With r²SCAN+DMFT at 600 K with a fixed double counting, we obtain for ScTiN2 [R-3m, #166] a spectral weight on magnetic ions normalised to the total at the poorer edge of the DMFT energy gap, assigned 0 if there is no gap or a broad band sets it of 0.00 %.
Calculations on Mn2GeS4 [Pnma] with r²SCAN+DMFT at 600 K yield a spectral weight on magnetic ions normalised to the total at the poorer edge of the DMFT energy gap, assigned 0 if there is no gap or a broad band sets it of 9 %.